orthorhombic nickel monosilicide(001) slab [Pnma, no. 62], film 11.1 angstroms in thickness
functional: DFT (PBE)
density of states within about 0.2 eV of the Fermi energy: 0.410 states/eV per atom

Hf₂TiSe₆ [C2/m, no. 12]
functional: PBE+D3(BJ)
a-axis lattice constant: 13.59 Å
unit-cell parameter b: 3.643 Å
cell length c: 8.708 Å
ρ_calc: 7.040 g/cm3
mean NN distance: 2.606 Å
conventional unit cell angle β: 105.9 degrees

Cd₃ZnTe₄ [P4̄3m, no. 215], Te-site Cl, substituted fraction x = 1/16
functional: PW91
remark: doubtful: it includes the strain energy of another functional's geometry
substitutional energy: 0.19 eV

Ge₃Si [R3̄m, no. 166], Si-site Al, substituted fraction x = 1/8
functional: DFT (PBEsol)
remark: doubtful: it includes the strain energy of another functional's geometry
substitutional energy: 0.47 eV

AuCuSn₂(112̄0) slab [P3̄m1, no. 164], film 4.3 angstroms in thickness
functional: DFT (PBE)
mean NN distance: 2.641 Å
geometric slab thickness excluding atomic radii: 2.409 Å
shortest interatomic distance d_min: 2.632 Å

HfZr₂SnSe₈ [C2/m, no. 12], atomically thin sheet, 2 monolayers
functional: PBE+D3(BJ)
cleavage energy: 0.43 J/m2

zinc-blende indium bismuthide(110) slab, film 12.1 angstroms in thickness
functional: DFT (PBE)
electron work function: 4.11 eV

Mg₂SnSiN₄ [I4̄, no. 82], Si-site Ga, substituted fraction x = 1/4
functional: DFT (PBEsol)
a-axis lattice constant: 4.711 Å
cell length c: 8.963 Å
doped-site bond distance d_avg, averaged over the 4 nearest neighbours: 1.934 Å
change in average atomic volume: 1.895 %

BiSbSeTe2 [R3m], sheet, 3 layers
functional: HSE06 hybrid DFT
remark: doubtful
electron affinity: 4.69 eV

Mg₃ZnF₈ [Immm, no. 71]
functional: PBEsol+D3(BJ)
theoretical VBM–CBM gap: 5.40 eV

Co₂NiCu₂Al₅ [P4mm, no. 99], Al-site Si (site 2 of 5), 10% Si-doped
functional: DFT (PBEsol)
density of states within about 0.4 eV of the Fermi energy: 0.372 states/eV per atom
DOS spin polarization near E_F: 1.46 %
total spin moment per cell: 1.401 Bohr magnetons
largest local magnetic moment (spin contribution): 0.420 Bohr magnetons

Na2TaNbO6 [R-3], (11-20) surface, 5.5 Å film
functional: DFT (PBE)
electron affinity: 2.44 eV

CdSb-type zinc monoantimonide(010) slab, film 11.7 angstroms in thickness
functional: HSE06@PBE
VBM depth below vacuum: 4.72 eV

Hf2Nb4B2C3 [C2]
functional: DFT (PBE)
ΔH_f: -0.70 eV per atom

Ni2PAsS2 [P21], (001) surface, 11.3 Å film
functional: DFT (PBE)
electron work function: 4.92 eV

L11 NiCu(101̄0) slab, film 4.2 angstroms in thickness
functional: SevenNet-0 (machine-learned potential)
γ_surf: 1.73 J/m2

InGa₃Sb₄ [P4̄3m, no. 215]
functional: DFT-LDA
max. Γ phonon freq. (computed cell): 212.5 1/cm
energy relative to the composition-weighted average of InSb and GaSb in their F4̄3m forms: 13.30 meV atom⁻¹

Nb2CO [P-62m], Hf substituting for Nb (next to 3 C and 3 O), 16.7% Hf
functional: DFT-LDA
density of states within about 0.4 eV of the Fermi energy: 0.135 states/eV per atom

CoAuSi2 [Pmn21], (010) surface, 16.4 Å film
functional: PW91
γ_surf: 1.21 J/m2

WCuAl₄ [Cmme, no. 67], Cu-site Ni, substituted fraction x = 1/6
functional: optB86b-vdW
remark: doubtful: it includes the strain energy of another functional's geometry
substitutional energy: -0.98 eV

fluorite-type cobalt disilicide(111) slab, film 12.3 angstroms in thickness
functional: AM05
remark: doubtful: it includes the strain energy of another functional's geometry
γ_surf: 1.71 J/m2

magnesium sulfide(101̄0) slab [P6₃mc, no. 186], film 10.4 angstroms in thickness
functional: PBE0@PBE
theoretical VBM–CBM gap: 4.25 eV

GaAl3PSbAs2 [Amm2]
functional: PBEsol+D3
theoretical widest gap in the density of states around E_F: 0.606 eV
theoretical occupied-unoccupied gap: 0.606 eV

Al₅P₃As₂ [R3m, no. 160], As-site Sn (site 1 of 2), substituted fraction x = 1/6
functional: WC
remark: doubtful: the moment doesn't fit the electron count, so bands are partly filled on this k-mesh
theoretical occupied-unoccupied gap: 0.000 eV